First-principles data

According to r2SCAN molecular dynamics, a recoiling O atom in HfO2 (monoclinic baddeleyite structure, axes a < b < c, β = 99°, bonded to 4 Hf, 192-atom cell at 0 K, kicked about 3° off the line of one of its bonds, away from that neighbour, 43° from pointing at a bonded neighbour, 129° from the c axis, on a line that passes 0.9 Å from the O atom 3.7 Å ahead, one trajectory after a recoil of 35.7 eV) has a kinetic energy of the primary knock-on atom at 312.52 fs of 0.57 eV, a kinetic energy of the primary knock-on atom at 469.54 fs of 0.02 eV, a kinetic energy of the primary knock-on atom at 702.04 fs of 0.05 eV and a kinetic energy of the primary knock-on atom at 1054.53 fs of 0.03 eV. At the optB88-vdW//rev-vdW-DF2 level, the loss of one H atom from adsorbed CH3CH(CH3)OH to the Ir(111) surface, leaving CH3CH(CH2)OH* and H*, at a CO precoverage of 7.8 per nm² (surface cell area 1.03 nm²) (remark: the same calculation in rev-vdW-DF2 missed its lab check on clean surfaces' barriers; the layer rearranges into a higher form than its reference, and a lower one may exist) shows an activation barrier relative to the adsorbed reactant of 1.16 eV, a transition-state energy referenced to the vapour-phase reactant of 0.54 eV and a difference in gas-referenced transition-state energy between the covered and clean surfaces (covered − clean) of 0.67 eV. According to CCSD(T) with measured sublimation enthalpies, the reaction Rh(CH2CHCH2)3(g) + 3/4 (CH3)3CNH2(g) → Rh(s) + 45/16 CH3C(CH2)CH3(g) + 3/4 HCN(g) has a change in enthalpy on reaction, ΔH, at 298 K of -1.07 eV. At the LDA on r2SCAN+rVV10 geometries level, a shorted capacitor of polar (Pca21) HfO2 (001) between W(110) electrodes (8 cation planes thick, bcc W strained to fit the film, abrupt single-domain model, polarization counted from cubic fluorite, with 1/2 O added and 1/2 H added for each outermost cation at its top interface, polarized away from the top interface) (remark: the same calculation in HSE06 missed its lab check) shows an n-type SBH (polarization away from the interface) of 1.66 eV, a Φn (P pointing toward the interface) of 1.96 eV, a hole Schottky barrier height with polarization pointing away from the interface of 2.64 eV and a Φp (P pointing toward the interface) of 2.34 eV. At the GGA-PBEsol level, a 4-atom Nb cluster on bare θ-TaN(0001), ending in Ta (lowest flat-lying form) shows a shortest intracluster Nb–Nb distance of 2.38 Å, a shortest adsorbate–Ta(surface) distance of 2.68 Å, a Σq_Bader over the cluster atoms of -0.15 e, a sum of the Hirshfeld spin moments of the cluster atoms of 0.0 μ_B and a cluster–support adhesion energy, E_adh (gas-phase cluster fixed in the adsorbed geometry as reference, positive for binding) of 16.13 eV. At the DD-PBE0 on r2SCAN geometries level, interstitially incorporated Co in amorphous GeSe (in charge state +2, EF = (E_VBM + E_CBM)/2, averaged over the most favourable site per cell) (remark: not checked against measurements; a learned potential made the glass) shows an insertion energy relative to an isolated Co atom of -4.04 eV. According to rev-vdW-DF2, the band of the O-H stretch of weakly hydrogen-bonded OH bonded to Si (the higher in wavenumber of 2 such; 2 modes per cell) at the reacting site before the step O-SiMe3* + SiCl4 → O-SiCl3* + SiMe3Cl (earlier: SiMe3(NMe2) binds at O-H and loses NMe2 as HNMe2) on (101)-oriented alpha-cristobalite SiO2 with 4.9 Q3 Si-OH surface sites per nm² (cell area 1.6 nm²) (remark: such values missed their lab check in r2SCAN+rVV10) has a harmonic freq. (intensity-weighted avg.) of 3608 1/cm. According to HSE, a complex of a Cr interstitial and an In substitutional (Cr_i–In_Si) in silicon (Si) (charge 0, spin 5/2, about C3v symmetry, nucleus: Cr with 9 Si at 2.50 to 2.81 Å and 1 In at 2.64 Å, part of the defect and with the most spin) (remark: not checked against measurements) has a ⁵³Cr quadrupolar coupling constant CQ of 2.50 MHz and an electric field gradient asymmetry parameter of 0.00. According to LDA on r2SCAN+rVV10 geometries, I41/amd TiO2 (anatase) as a freestanding (101) slab 6 cation layers thick (2×1 lateral cell (39 Å²), no adsorbates, 1 substitutional Ge at Ti sites, dopants in cation layer 1 from the surface) (remark: not checked against measurements) has a solution energy (taking up rutile GeO2 and giving off rutile TiO2) of 0.451 eV per Ge and a ΔE_vac(doped) − ΔE_vac(undoped) with ΔE_vac taken as dopant-side face minus far face of 0.10 eV. At the harmonic transition-state theory on RPBE//rev-vdW-DF2 level, dissociation of adsorbed CH3Br into CH3* and Br* on Al-terminated ZrAl3(110) (D0₂₃ structure) shows a log10(k1/s⁻¹), forward step, T = 200 °C of 11.7, a log10(k1/s⁻¹), forward step, T = 300 °C of 12.0, a log10(k1/s⁻¹), forward step, T = 400 °C of 12.2, a common logarithm of the rate constant of the back reaction in s⁻¹ per site, at 300 °C and unit coverages of -4.9 and a log10 of the probability of reaction per surface impingement from the gas at 300 °C of -2.8. At the DD-PBE0 on HSE06 geometries level, a complex of Ta at the Zr position and Mg at the Zr position (Ta_Zr–Mg_Zr) in monoclinic zirconium dioxide (charge 0, spin 1/2, about C1 symmetry, nucleus: Mg with 6 O at 2.08 to 2.24 Å, part of the defect, 2.18 Å from the atom with the most spin) (remark: this charge is never the stable one) shows a N↑ − N↓ in the atom's Voronoi cell of -0.003 electrons. At the r2SCAN+rVV10 level, the etch step (*Ge)(*GeH)2GeH + H(g) → Ge-H-Ge, with the radical bridging the two atoms whose bond has parted (H• breaking the Ge-Ge chain bond) on Ge(110) with a single hydrogen atom chemisorbed on each first-layer germanium atom (1.36 nm² surface cell) shows a post-reaction outward dipole of the simulation cell minus that of the pre-reaction surface (any gas-phase product excluded) of -0.01 e Å. According to harmonic transition-state theory on r2SCAN+rVV10//rev-vdW-DF2, CH3CH2I* → CH3CHI* + H* on Ru(0001) precovered with 1.3 dmbd nm⁻² (1.59 nm² cell, dmbd: 2,3-dimethylbutadiene) (remark: the same calculation in rev-vdW-DF2 missed its lab check on clean surfaces' barriers; only an estimate, as no saddle converged; further bonds break past the saddle) has a log10(k1/s⁻¹), forward step, T = 200 °C of -0.9, a log10(k1/s⁻¹), forward step, T = 300 °C of 1.6 and a log10(k1/s⁻¹), forward step, T = 400 °C of 3.3. According to HSE, a complex of Mg at the Al position and Ge at the Al position (Mg_Al–Ge_Al) in aluminum nitride (AlN) (charge -1, spin 1/2, about C1 symmetry, nucleus: N with 3 Al at 1.86 to 1.88 Å and 1 Ge at 1.99 Å, 1.99 Å from the atom with the most spin) (remark: this charge is never the stable one) has an integrated p spin density inside the atomic PAW sphere of 0.086 electrons. At the HISS level, an O vacancy defect (Vac_O) in wurtzite beryllia (P63mc, no. 186) (net magnetization 0 μB (q = 0), 1 μB (q = -1)) (remark: one charge is never the lowest (negative U); the carrier changes its orbital on the way; from an extrapolated curve; such barriers missed their lab check, and real ones can be far lower) shows a classical activation energy for electron capture at charge 0, from the CC diagram of 0.00 eV. According to B3LYP-D4/C-PCM, the second transition state in the aqueous cleavage of the Si-H bond of Si(SiH3)2F-H (a cluster model of silicon) by OH⁻ with N(CH3)4⁺ (3 further explicit waters, etchant at 1 mol/L, its parts already together, associative path; at this point: Si-H breaks and 2 H transfers) has a Si–H distance to the leaving group of 2.095 Å and a magnitude of the unstable-mode frequency of 879 1/cm.